Formula & Symmetry & Functional & Saturation magnetisation μ_0M_s [T] & Spin polarization at the Fermi level [%] \\
\hline
triclinic Eu$_{2}$VO$_{4}$(CO$_{3}$) & #2 & r2SCAN & 1.07 & 100 \\
orthorhombic Co$_{3}$Pd$_{5}$ & #65 & r2SCAN & 0.81 & -61 \\
Cu4(PO4)3 & C2/c & r2SCAN & 0.16 & -100 \\
orthorhombic Mg$_{5}$NiPd$_{6}$ & #71 & r2SCAN & 0.043 & -18 \\